First-principles data

With optB88-vdW//rev-vdW-DF2, we obtain for the reaction CH3C(C)CC(CH3)CHO* + O* → CH3C(C)CC(CH3)CO* + OH* on the Ru(10-11) surface (remark: not checked against measurements) an energy change of the surface reaction, each species adsorbed on its own of 0.07 eV.